First-principles data

| Crystal | Space group | System | Theory | Result |
|---|---|---|---|---|
| orthorhombic ZrIrCo intermetallic | Imma | (010) in-plane biaxial strain of -1.5% | r²SCAN | longest distance from Co to its first shell of neighbours 2.496 Å; strain normal to the (010) plane 1.125 % |
| orthorhombic CoPdNi intermetallic | Imm2 | (001) in-plane biaxial strain of -1.6% | PBEsol | longest distance from Co to its first shell of neighbours 2.807 Å; strain normal to the (001) plane 1.634 % |